DFT results

| crystal | case | functional | remark | reaction enthalpy at 298 K [kJ/mol] |
|---|---|---|---|---|
| gas-phase reaction Rh(Me-amd)3 + H2 → RhH(Me-amd)2 + HMe-amd | Me-amd: N,N'-dimethylacetamidinato | ωB97M(2)//PBE0-D3(BJ) | not checked against measurements | 50.6 |